Calculated properties

According to PBEsol, Ba2UMnS6 (No. 225) (+1.5% [110] uniaxial strain, lateral dimensions fixed) has a largest local spin magnetic moment μ_spin of 3.678 Bohr magnetons, an energy difference ΔE with respect to the unstrained lattice of 1.679 meV/atom and a longitudinal stress in uniaxial tension (+) or compression (−) of 1.484 GPa.